DFT-HSE06 predicts that Tl2SrXeS2 in R-3m has a computed energy gap of 2.79 eV. r2SCAN+rVV10 gives ZnH<sub>4</sub>P<sub>2</sub>O<sub>4</sub> in Pmma, orthorhombic a magnetic moment of 0.00 μ_B/atom. DFT-PBE gives the (211) surface plane of CsCl-type AgLa a surface formation energy of 0.82 J/m^2. DFT-r2SCAN predicts that AlGaSiO<sub>5</sub> in P-1, triclinic has a volume of 9.6 Å³ per atom. band alignment in G0W0 (on r2SCAN's bands) predicts that the (0001) surface plane of SbIO<sub>6</sub> in P312, trigonal has a G0W0 ionization potential of the most stable surface of 10.82 eV and a G0W0 electron affinity of 6.06 eV. DFT-HSE06 gives Cu<sub>3</sub>CsO<sub>2</sub> in P2<sub>1</sub>/m, monoclinic a computed energy gap of 2.23 eV. DFT-r2SCAN gives the (301) surface of MgAu4 in I4/m a surface formation energy of 1.03 J/m^2. DFT-r2SCAN gives GaN: GaN with 2 Mg added, and 2 Ga and 1 N removed, in charge state −1, structure d4ff64 a relative energy (starting structure = 0) of -0.89 eV. r2SCAN, with faces that PET-OMat relaxed and DFT didn't gives Cd2SiO4 in Fddd (face: (0 1 0)) a nanoparticle formation energy at a size of 5 nm, from slabs relaxed only with a machine-learned interatomic potential of -2.006 eV per atom. r2SCAN+rVV10 gives HfOSe in P4/nmm, tetragonal a calculated density of 10.39 g cm⁻³, an E<sub>compound</sub> − E<sub>competing</sub> phases of 78 meV per atom and a cohesive energy of 6.73 eV per atom. r2SCAN+rVV10 predicts that the (110) surface plane of Sn<sub>2</sub>CoLa in Cmcm, orthorhombic (spin polarisation off) has a work function Φ of 3.43 eV. DFT-r2SCAN gives K4 O3 Zn1 in Aea2, orthorhombic a calculated density of 2.63 g cm⁻³ and a cohesive energy of 3.00 eV per atom. DFT-r2SCAN gives In2O3: In2O3 with 2 F and 1 H added, in charge state −1, structure b22f53 a relative energy (starting structure = 0) of -0.51 eV. r2SCAN+rVV10 predicts that KHf3Pd5 in P4/nmm has a calculated density of 10.13 g cm⁻³, an E<sub>compound</sub> − E<sub>competing</sub> phases of 80 meV per atom, a cohesive energy of 5.43 eV per atom and a total DOS at the Fermi energy of 0.51 per eV per atom. DFT-r2SCAN predicts that ThAs in Fm-3m has a calculated density of 9.38 g cm⁻³, a cohesive energy of 6.01 eV per atom and a total DOS at the Fermi energy of 0.65 per eV per atom. DFT-r2SCAN gives BaI<sub>2</sub> in Fm-3m, cubic an E<sub>ST</sub>(h⁺) of 0.43 eV and a self-trapped hole level depth of 1.88 eV. DFT-r2SCAN predicts that ThOF2 in P63/mmc has an E<sub>f</sub> of -4.35 eV per atom. Experiment gives ThOF2 (phase not stated) a formation enthalpy of -398.8 kcal/mol. DFT-r2SCAN predicts that Na7O2Cl3 in Immm has a computed energy gap of 2.66 eV. DFT-r2SCAN gives Pt<sub>3</sub>Zr<sub>3</sub>Y<sub>2</sub> in Cmcm, orthorhombic a magnetic moment of 0.00 μ_B/atom. r2SCAN gives GaAs:Cd (N_Cd = 10^17 cm⁻³, T<sub>growth</sub> = 700 °C, anion share = 0.4) (remark: an upper limit) a compensating charge density (log10 of the value in cm⁻³) of 12. DFT-PBE predicts that the (10-11) surface plane of BaSi<sub>2</sub> in P6/mmm, hexagonal has a surface formation energy of 0.39 J/m^2. r2SCAN predicts that 10^17.5 cm⁻³ Tl-doped SnSe from growth at 450 °C and anion share 1 (remark: in holes, at the solubility limit) has a log10 of the maximum achievable doping in cm⁻³ of 20.59. DFT-r2SCAN gives CoFeYGe<sub>2</sub> in I-4m2, tetragonal an E<sub>f</sub> of -0.48 eV per atom. DFT-r2SCAN predicts that BeOs<sub>2</sub>V in Fm-3m, cubic has an E<sub>f</sub> of -0.31 eV per atom. r2SCAN+rVV10 predicts that CdCs<sub>2</sub>Br<sub>6</sub> in P2<sub>1</sub>/c, monoclinic has a calculated density of 4.24 g cm⁻³ and a cohesive energy of 2.59 eV per atom. DFT-PBE gives the (001) surface plane of CdTi<sub>2</sub> in I4/mmm, tetragonal a surface formation energy of 1.37 J/m^2. DFT-PBE predicts that the (10-10) surface of dhcp La in P63/mmc has a work function Φ of 3.05 eV. As measured, La (α, hexagonal, P63/mmc) has a work function of 3.5 eV. PET-MAD, by classical dynamics gives BaLiH<sub>3</sub> in Pm-3m, cubic (element: H, temperature: 600, vacancies: 2) (remark: an upper limit) a log₁₀ D<sub>tr</sub> of H (or upper bound) at 600 K for a vacancy fraction of 2% on its sublattice (universal-potential MD) of -6.69 cm²/s and a log₁₀ H-ion conductivity (or upper bound) at 600 K with 2% H vacancies from MD with a universal interatomic potential of -1.45 S/cm. DFT-r2SCAN predicts that Co1 Pr1 Sn3 in I4mm, tetragonal has a calculated density of 7.85 g cm⁻³, an E<sub>compound</sub> − E<sub>competing</sub> phases of 55 meV per atom and a total DOS at the Fermi energy of 0.36 per eV per atom. the study of doping limits (r2SCAN, against HSE06's band edges) predicts that wurtzite CuH has an n-type doping limit (E<sub>CBM</sub> − E<sub>F</sub>) of 0.74 eV and a lowest Fermi level attainable by p-type doping, referenced to the VBM of -0.76 eV. HSE06+D3 predicts that TaS2Cl2 in C2/m has a volume of 20.5 Å³ per atom. r2SCAN+rVV10 gives Sn<sub>2</sub>PbO<sub>6</sub> in P-31m, trigonal an E<sub>f</sub> of -1.57 eV per atom.